Computed values

Ir(100) with adsorbed cyclo-CCCHCHCH
functional: rev-vdW-DF2
remark: this method missed its lab check
ΔE<sub>form</sub> (ref. CH<sub>4</sub>(g) and H<sub>2</sub>(g)): 4.65 eV

C (Fd-3m), substitutional Y impurity (Y<sub>C</sub>), electrically neutral, paramagnetic with 1 unpaired e⁻
functional: PBEsol (partly with r2SCAN force constants) + T-matrix
remark: not checked against measurements; leaves out scattering by the defect's spin or reorientation; from a small supercell, whose images affect the defect strongly; rough, as an atom is too loosely held to be harmonic; rough, as its distortion may be an artifact of one k-point
lowest frequency of resonant phonon scattering, identified from phase shifts, sharp or broad: 1.5 THz

Al3 Ir1 (P6<sub>3</sub>/mmc), freestanding 1.93-nm-thick (0001)-oriented thin film, 15-layer slab, Al-terminated on both sides, surface layer 1.32 Å above the next Al/Ir layer before relaxation
functional: PBEsol on rescaled r2SCAN geometries
remark: not checked against measurements
E − E<sub>bulk</sub> per atom at 0 K: 0.156 eV/atom
excess energy normalized by the nominal surface area at 0 K: 1.59 J m-2

hydroxylated α-Al2O3(0001), with 15.3 bridging OH per nm², reaction O-AlMe(OiPr)* + O3 → O-AlMe(OCMe2-OOOH)* (oxidant's insertion; following O-H* + AlMe2(OiPr) → O-AlMe(OiPr)* + CH4; the grafted Al is bonded to one O and one OH of the surface), 1.37 nm² cell
functional: RPBE//r2SCAN+rVV10
remark: not checked against measurements; a barrierless path may exist; a higher saddle may lie on the way; a lower path may exist; a spin crossing wasn't calculated; one determinant describes ozone poorly
transition state energy with respect to the isolated reactants: 0.12 eV
reverse barrier height E<sub>b</sub>,rev: 1.47 eV

gas-phase ion-pair formation e⁻ + Mg(iPr)2 → Mg(iPr)⁻ + iPr⁺ + e⁻
functional: ωB97M-V//ωB97X-D3(BJ)
remark: not checked against measurements
thermochemical threshold at 0 K: 8.44 eV

β-Si<sub>3</sub>N<sub>4</sub> (0001) surface without adsorbates, F atom (in F3W; bonded to W, and to Si of the surface) of the adsorbed product of the step WF5* → WF4* + F* (earlier: WF6 dissociates at its bond to F), areal coverage of 0.67 per square nanometer
functional: r2SCAN on r2SCAN+rVV10 geometries
remark: the surface is metastable, as it has a lower form; the product may have lower forms
net Bader charge of the fluorine atom in the ground state: -0.83 e
Bader charge on F in the core-hole state, including the charge of the hole: -0.05 e
core-hole-induced increase in the adsorbate's Bader electron count (overestimates CT): 0.27

baddeleyite (ZrO<sub>2</sub>), Y–Nb complex (Y<sub>Zr</sub>–Nb<sub>Zr</sub>), most favourable atomic arrangement for each defect charge
functional: HSEsol
remark: the supercell may bias an open shell's anisotropy; not checked against measurements
strain derivative of the defect formation energy, dE_f/dε, for biaxial tension in the (001) plane, q = -1, E<sub>F</sub> at the VBM: -97 meV/%
dE_f/dε (uniaxial stress ∥ [100], tensile ε > 0, q = -1, E<sub>F</sub> = E<sub>VBM</sub>): -72 meV/%

TaN (P-6m2), Be migration by the vacancy mechanism, on N's site, paired with a vacancy of N
functional: RPBE on r2SCAN geometries
remark: not checked against measurements; activation energies built on it missed their lab check
activation energy for migration within the (001) plane: 3.41 eV
upper bound on the 3D migration barrier: 5.44 eV
E<sub>saddle</sub>,max (solute hops) − E<sub>min</sub> (solute–vacancy pair): 0.82 eV

Y/F co-doped Hf<sub>0.5</sub>Zr<sub>0.5</sub>O<sub>2</sub> (antipolar o-phase, Pbca, 3.12% Y on cation sites, 1.56% F on anion sites), zero external stress, random alloy modelled by one Zr<sub>16</sub>Hf<sub>15</sub>YO<sub>63</sub>F SQS
functional: DFT (r2SCAN)
remark: not checked against measurements
calculated energy gap (counting any defect levels): 4.5 eV

Si2 Ti1 (Fddd), freestanding 1.24-nm-thick (111)-oriented thin film, cell setting a shortest and c longest, 20 layers thick, Si termination top and bottom with the cut 0.28 Å above the next Si layer, ordered adsorbed O at 4.4 nm⁻² on the top side only, 300 K, current flowing along [10-1]
functional: DFT (r2SCAN)
remark: not checked against measurements; partly reconstructed from the ideal cut; for the clean film: partly reconstructed from the ideal cut
ballistic conductance normalized to the clean-film value in the same crystallographic direction: 0.931

hexagonal wurtzite ZnO(0001) surface hydroxylated with 5.6 bridge-bonded OH per nm², reaction O-H* + O-Zn(OH)* → (O)2Zn* + H2O (condensation; following O-H* + ZnMe2 → O-ZnMe* + CH4 and then O-ZnMe* + H2O → O-Zn(OH)* + CH4; the grafted Zn is bonded to one O and one OH of the surface), cell cross-section 1.08 nm² parallel to the surface
functional: transition-state theory on HSE06-D3(BJ)//r2SCAN+rVV10
remark: not checked against measurements; may be largely strain; the polar slab has an unscreened field; the products lie above the transition state
common logarithm of the reaction rate constant over the barrier (s⁻¹) at T = 100 °C: -4.0
common logarithm of the reaction rate constant over the barrier (s⁻¹) at T = 200 °C: -0.5
common logarithm of the reaction rate constant over the barrier (s⁻¹) at T = 300 °C: 1.7
common logarithm of the reaction rate constant over the barrier (s⁻¹) at T = 400 °C: 3.2

amorphous Ga-Zn mixed oxide with a molar Ga-to-Zn ratio of 1:1, O atom (bonded to 2 Ga and 1 Zn; 3.71 Å from the defect) at interstitial H (charge +1; as a hydroxyl; nearest metals Zn at 2.2 Å, Ga at 2.3 Å, Zn at 2.4 Å, Zn at 2.6 Å and Ga at 2.6 Å)
functional: LAK on r2SCAN geometries
remark: such values missed their lab check; a learned potential made the glass
C_Q(¹⁷O): 4.11 MHz